Simulation summary

crystal & symmetry & system & functional & remark & result \\
\hline
monoclinic diarsenic triselenide & - & arsenic-site rhodium (RhAs), 4e site, 3-fold Se coordination, ⟨d⟩ = 2.42 Å & r2SCAN+rVV10 with HSE06 band edges & such peaks were too low in GaN & emission peak if radiative (hole capture at charge -1) 1.17 eV \\
Ga3AlP4 & P-43m, No. 215 & aluminum-site titanium (TiAl), ordered phase of the alloy & r2SCAN with HSE06 band edges & such peaks were too low in GaN; this method missed its lab check on levels & emission peak if radiative (electron capture at charge +1) 1.17 eV \\
cubic yttrium sesquioxide & - & cobalt interstitial (Co_i) & r2SCAN with HSE06 band edges & a lower state may be missing; such peaks were too low in GaN & emission peak if radiative (electron capture at charge +2) 1.52 eV \\
ferroelectric lithium metaniobate & R3c, No. 161 & lithium-site rhodium (RhLi) & r2SCAN with HSE06 band edges & such peaks were too low in GaN & emission peak if radiative (electron capture at charge +3) 2.52 eV \\
HfZrO4 (hafnium zirconate) & P2_1, No. 4 & zirconium-site rhodium (RhZr), ordered phase of the alloy & r2SCAN with HSE06 band edges & such peaks were too low in GaN & emission peak if radiative (hole capture at charge -2) 2.30 eV \\
zircon (ZrSiO4) & - & zirconium-site rhodium (RhZr) & r2SCAN with HSE06 band edges & such peaks were too low in GaN & emission peak if radiative (electron capture at charge 0) 3.69 eV \\
Mg3CdTe4 & P-43m, No. 215 & magnesium-site antimony (SbMg), ordered phase of the alloy & r2SCAN+rVV10 with HSE06 band edges & such peaks were too low in GaN & emission peak if radiative (hole capture at charge 0) 0.93 eV \\
zincblende Ge$_{0.5}$Si$_{0.5}$ & - & substitutional cerium impurity at the germanium site & r2SCAN with HSE06 band edges & a charge may not be stable; not converged with the cell's size; such peaks were too low in GaN; not checked against measurements & emission peak if radiative (electron capture at charge 0) 0.48 eV \\
luzonite Ga3AlAs4 & P-43m, No. 215 & aluminum-site antimony (SbAl), ordered phase of the alloy & r2SCAN with HSE06 band edges & such peaks were too low in GaN & emission peak if radiative (electron capture at charge +2) 0.69 eV \\